DFT results

When AuGa in P-6m2 is calculated with PBEsol, the elastic constant C44 is 48.38 GPa.
We ran HSE06 on BeZn2STe2 in P63mc (-3% biaxial strain in the (11-20) plane) and found that its (11-20) out-of-plane strain is 2.459 %.
When rhombohedral BaAu intermetallic in #166 (constrained to the BaIr lattice) is calculated with r2SCAN (remark: doubtful), the lowest ω_opt(Γ) (< 0 if imaginary) is 49.67 cm^-1.
We ran PBEsol on tetragonal ScPd4ZnGa2 intermetallic in #123 and found that its near-Fermi-level density of states (DOS, window half-width ≈ 0.2 eV) is 0.496 states/eV per atom, its VRH shear modulus G is 36.66 GPa, its polycrystalline Young's modulus (Hill) is 101.9 GPa, its elastic constant C11 is 232.6 GPa, its elastic constant C12 is 87.99 GPa and its elastic constant C13 is 146.0 GPa.
When rhombohedral zinc scandium oxide Zn3Sc2O6 in #160 is calculated with r²SCAN+rVV10, the formation energy is -2.60 eV/atom.
We ran PET-MAD-S 1.6 (machine-learned potential) on LT-PtTiGe ((110) biaxial strain, ε∥ = +3%, ε⊥ = 0) and found that its energy relative to the unstrained structure is 32.51 meV/atom and its average of the two in-plane principal stresses (tension taken as positive) is 9.179 GPa.
We ran PBEsol on rhombohedral Zn4CdSeTe4 in #160 (remark: without LO-TO splitting) and found that its highest optical phonon frequency at Γ is 218 cm^-1.
When hexagonal magnesium platinum aluminum germanide Mg3PtAl3Ge2 in #189 is calculated with HSE06, the lowest ω_opt(Γ) (< 0 if imaginary) is 110.4 cm^-1.